An O atom (bonded to 3 Ga at 1.84 to 1.89 Å) (the highest in coupling of 3 such) in amorphous InGaO_x (In/Ga = 1/5) (quenched structure 6, no defects) was studied in HSE06 on r2SCAN geometries (remark: such values missed their lab check; a learned potential made the glass), where its ¹⁷O quadrupolar coupling constant C_Q equals 6.22 MHz.